r²SCAN run on BaCaMo₂O₈ in #119 finished: distance to the next valence band = 0.00 eV
r2SCAN+rVV10 run on C₁₅H₁₈N₂O₅ in #2 finished: distance to the next valence band = 0.04 eV